| Compound | Case | Functional | Remark | ¹⁷O NMR quadrupolar coupling parameter C_Q [MHz] | Electric-field-gradient (EFG) asymmetry η |
|---|---|---|---|---|---|
| low-density amorphous InGaZnO4 (5.53 g/cm³) | O atom (bonded to 1 In, 1 Ga and 2 Zn; 2.72 Å from the defect) at an O vacancy holding two H (charge 0; as two H on metals; the missing O was bonded to 4 In; nearest metals In at 2.1 Å, In at 2.3 Å, In at 2.3 Å, In at 2.5 Å and Zn at 3.5 Å) | DFT-r2SCAN | such values missed their lab check; a learned potential made the glass; the structure isn't a minimum in HSE06 | 3.43 | 0.51 |